Calculated properties

| compound | system | theory | remark | result |
|---|---|---|---|---|
| interstitial Sb solute atom in organically modified silicate glass (SiCOH) with two methyl groups to every three Si | -1 charge state, Fermi level at the middle of the gap, averaged over supercells using the most stable site in each | DD-PBE0 on r2SCAN geometries | not checked against measurements; the glass is a bond-switching model | incorporation energy relative to an isolated Sb atom 2.10 eV |
| gas-phase dissociative electron attachment e⁻ + TiCpCl → TiCp + Cl⁻ | - | PBE0-D3(BJ)//ωB97X-D3(BJ) | not checked against measurements; a ground state's spin is unsure | thermochemical threshold at 0 K 1.92 eV |